Calculations on regular Al-O bond near the a-Al₂O₃/a-InGa₃Zn₂O₈ interface (1.9 Å into the amorphous Al2O3 from interface 1, total charge 0, reaction: Al-O + H2 → Al-H + H-O) with r2SCAN+rVV10 (remark: one path at one site in one model; the bonds that change differ from those named; not checked against measurements) yield an energy change from the isolated neutral site and gaseous H₂ to the initial state of 1.54 eV and a saddle-point energy relative to the neutral site and H₂ at infinite separation of 2.41 eV.
With r2SCAN+rVV10, we obtain for missing O atom near the interface of amorphous Al₂O₃ with amorphous In₃GaZn₂O₈ (1.4 Å into the amorphous Al2O3 from interface 2, total charge 0, reaction: the O vacancy + H2 → 2 H on its cations) (remark: one path at one site in one model; the reactants have a lower arrangement; not checked against measurements) an energy change from the isolated neutral site and gaseous H₂ to the initial state of 0.64 eV.
With HISS, we obtain for an interfacial O vacancy in the SiO₂/Si(001) model 2 (1.4 Å into the Si from interface 1, total charge 0, reaction: Si-Si + H2 → Si-H + H-Si) (remark: one path at one site in one model; may include a change elsewhere in the stack; the reactants have a lower arrangement; not checked against measurements) an energy change from the isolated neutral site and gaseous H₂ to the initial state of 0.14 eV.